Calculated properties

near-interfacial H_i defect in an a-Al$_2$O$_3$/a-SiO$_2$ stack, 1.5 Å into the amorphous SiO2 from interface 2, bonded to 1 O at charge +1, bonded to 1 Al at charge -1 by HSE06 (remark: one site in one model; the H stays a proton, with its electrons on the stack's own atoms; this method missed its lab check) => A$_{iso}$(27Al) of the atom with the highest spin population, q = 0 499.1 MHz
V_O defect in the interface region of a-Al$_2$O$_3$ on a-InGa$_3$Zn$_2$O$_8$, 5.2 Å into the amorphous Al2O3 from interface 1, at a site bonded to 4 Al by HSE06 (remark: one site in one model; this method missed its lab check) => A$_{iso}$(27Al) of the atom with the highest spin population, q = +1 564.7 MHz
an O vacancy near the interface of amorphous ZrO2 on amorphous Al2O3, 0.9 Å into the amorphous Al2O3 from interface 1, at a site bonded to 2 Al + 1 Zr by HSE06 (remark: one site in one model; this method missed its lab check) => A$_{iso}$(27Al) of the atom with the highest spin population, q = +1 966.7 MHz